Computed values

Crystal & Symmetry & Case & Method & Remark & Result \\
\hline
cadmium palladium silicide CdPd7Si4 & Cm, No. 8 & middle pair & PBEsol & doubtful: the cells may differ in a second way, such as a distortion that only some of them made, so their differences needn't come from the stated change & mean density of states in a window of roughly ±0.4 eV centred on EF 0.303 states/eV per atom; pair interaction energy E_int (negative values indicate attraction) -0.824 eV \\
thorium platinum silicide ThPt2Si2 & Immm, No. 71 & under -1.2% of biaxial strain in the (100) plane & r2SCAN & - & mean density of states in a window of roughly ±0.4 eV centred on EF 0.471 states/eV per atom \\
Si5PC2 & Cm & far pair & PBE & - & mean density of states in a window of roughly ±0.4 eV centred on EF 0.180 states/eV per atom; pair interaction energy E_int (negative values indicate attraction) -1.235 eV \\
Ti2AuCu & P4mm & - & PBE & - & mean density of states in a window of roughly ±0.4 eV centred on EF 0.614 states/eV per atom \\